With PET-MAD-S 1.6 (machine-learned potential), we obtain for BaSrPdAg3Ga4 [I2_12_12_1] (+4.5% uniaxial strain parallel to [001]) a strain energy of 5.224 meV/atom and a uniaxial normal stress (compression negative) of 1.584 GPa.